Computed values

Within HSE06, the Ga3N2P(010) surface (Cmc21) (8.8 Å slab) is found to have a calculated Eg^dir of 2.588 eV.
the V2AlN(11-20) surface (R-3m) (4.3 Å slab) was studied in PBEsol+DMFT, where its max. long-lived d moment (PM state) equals 0.308 μB, its max. d-shell μ_inst equals 1.840 μB and its quasi-particle mass in units of the bare band mass equals 1.332.